Computed values

V2MgO3 (I4/mmm)
functional: r2SCAN linear response
Weiss temperature from linear-response exchange parameters: -1666 K